Simulation summary

Cl₆CuNiRb₂ [P3̄m1, #164] by r2SCAN -> unit cell dimension a 6.961 Å, c 5.903 Å, mass per unit volume 3.391 g/cm^3, mean nearest-neighbour (NN) spacing 2.622 Å
ZrMo2O8 [P-3m1], -1% uniaxial strain along [11-20] by rev-vdW-DF2 -> unit cell dimension a 5.925 Å, c 5.890 Å, mass per unit volume 3.839 g/cm^3, mean nearest-neighbour (NN) spacing 1.793 Å, shortest Mo nearest-neighbour distance 1.715 Å, longest Mo bond length in the first coordination shell 1.799 Å; vs experiment: unstrained ZrMo2O8 (phase not stated): density 3.9 g/cm³
GeHfTi [P6̄2m, #189], +1% [112̄0] uniaxial strain by r2SCAN -> unit cell dimension a 7.059 Å, c 3.671 Å, mass per unit volume 9.350 g/cm^3, mean nearest-neighbour (NN) spacing 2.675 Å, shortest Ti nearest-neighbour distance 2.552 Å, longest Ti bond length in the first coordination shell 2.710 Å
Al₂BCZr₆ [R3̄m, #166] by r2SCAN -> unit cell dimension a 6.456 Å, c 31.61 Å, mass per unit volume 5.450 g/cm^3, mean nearest-neighbour (NN) spacing 2.464 Å
3R-GaSe by HSE06+D3 -> unit cell dimension a 3.759 Å, c 24.42 Å, mass per unit volume 4.957 g/cm^3, mean nearest-neighbour (NN) spacing 2.452 Å, shortest Se nearest-neighbour distance 2.457 Å, longest Se bond length in the first coordination shell 2.457 Å; vs experiment: a = 3.755, c = 23.92 Å (γ); GaSe (hexagonal, layered): density 5.03 g/cm³
BaBiCaO₆Sn [F4̄3m, #216] by r2SCAN -> unit cell dimension a 8.432 Å, mass per unit volume 6.660 g/cm^3, mean nearest-neighbour (NN) spacing 2.245 Å, shortest Ba nearest-neighbour distance 2.982 Å, longest Ba bond length in the first coordination shell 2.982 Å
ilmenite-type O₃SnZn, at 10 GPa by HSE06 -> unit cell dimension a 5.234 Å, c 13.74 Å, mass per unit volume 7.091 g/cm^3, mean nearest-neighbour (NN) spacing 2.004 Å, average distance from the Zn site to its 6 nearest neighbors 2.121 Å; vs experiment: O3SnZn (ilmenite, R-3) at ambient pressure: a = 5.284, c = 14.091 Å (powder X-ray diffraction)
Zr2MnCu [Immm], -1.5% biaxial strain in the (001) plane by r2SCAN -> unit cell dimension a 6.303 Å, lattice parameter b 6.350 Å, c 13.10 Å, mass per unit volume 7.624 g/cm^3, mean nearest-neighbour (NN) spacing 2.744 Å, shortest Cu nearest-neighbour distance 2.768 Å
Al₂Te₃ [I4₁md, #109], +3.6% [110] uniaxial strain by HSE06 -> unit cell dimension a 7.775 Å, c 11.97 Å, mass per unit volume 4.016 g/cm^3, mean nearest-neighbour (NN) spacing 2.604 Å, shortest Al nearest-neighbour distance 2.580 Å, longest Al bond length in the first coordination shell 2.687 Å; vs experiment: unstrained Al2Te3 (defect wurtzite): density 4.5 g/cm³
ordered CuIn₀.₅Al₀.₅S₁.₅Te₀.₂₅Se₀.₂₅ [P1, #1] by HSE06 -> unit cell dimension a 6.755 Å, lattice parameter b 6.818 Å, c 7.865 Å, mass per unit volume 4.541 g/cm^3, mean nearest-neighbour (NN) spacing 2.341 Å, shortest S nearest-neighbour distance 2.267 Å
CaGaIrO₆Sr [Cm, #8], +2% [001] uniaxial strain by r2SCAN -> unit cell dimension a 9.500 Å, lattice parameter b 5.440 Å, c 5.660 Å, mass per unit volume 6.838 g/cm^3, mean nearest-neighbour (NN) spacing 2.059 Å, shortest Sr nearest-neighbour distance 2.450 Å
FeGaMnW [P4₂22, #93], at 15 GPa by r2SCAN -> unit cell dimension a 5.751 Å, c 5.739 Å, mass per unit volume 12.75 g/cm^3, mean nearest-neighbour (NN) spacing 2.479 Å, shortest Mn nearest-neighbour distance 2.472 Å, longest Mn bond length in the first coordination shell 2.505 Å
Ag₂As₂CaLi₂ [R3̄m, #166] by r2SCAN -> unit cell dimension a 4.445 Å, c 23.07 Å, mass per unit volume 5.293 g/cm^3, mean nearest-neighbour (NN) spacing 2.688 Å, shortest Ag nearest-neighbour distance 2.599 Å, longest Ag bond length in the first coordination shell 2.736 Å
AlNb₂ [I4/mmm, #139] by r2SCAN -> unit cell dimension a 3.449 Å, c 8.786 Å, mass per unit volume 6.762 g/cm^3, mean nearest-neighbour (NN) spacing 2.844 Å; vs experiment: AlNb2 (P42/mnm): density 6.87 g/cm³
In2Bi3Sb [P-6m2], -4.5% uniaxial strain along [0001] by r2SCAN (remark: doubtful: the k-mesh, or the interpolation on it, may be too coarse) -> unit cell dimension a 5.737 Å, c 6.212 Å, mass per unit volume 9.175 g/cm^3, mean nearest-neighbour (NN) spacing 3.098 Å, shortest Bi nearest-neighbour distance 3.106 Å, longest Bi bond length in the first coordination shell 3.663 Å
Al₂GaP₃ [Cc, #9], -2% [100] uniaxial strain by HSE06 -> unit cell dimension a 6.563 Å, lattice parameter b 11.68 Å, c 6.683 Å, mass per unit volume 2.965 g/cm^3, mean nearest-neighbour (NN) spacing 2.349 Å, shortest Al nearest-neighbour distance 2.348 Å